Calculated properties

Q: What does ωB97M-V//ωB97X-D3(BJ) give for the gas-phase ion-pair formation e⁻ + InMe2(NSi2H6) → InMe(NSi2H6)⁺ + CH3⁻ + e⁻ (remark: not checked against measurements)?
A: The thermochemical threshold energy at 0 K is 9.02 eV.

Task: estimate the r2SCAN+rVV10 result for AlCl adsorbed on hydroxylated α-Al2O3(0001) with 15.3 × 10¹⁴ bridging OH per cm² (molecular adsorbate, areal density 0.73 nm⁻²) (remark: partly dissociated, with a bond stretched by over 18%).
Answer: shortest bond from adsorbate Al to surface O 2.01 Å, shortest hydrogen bond (O-H···Cl, from the surface's H to the acceptor) 1.99 Å and largest change in Al-Cl bond length on adsorption 0.398 Å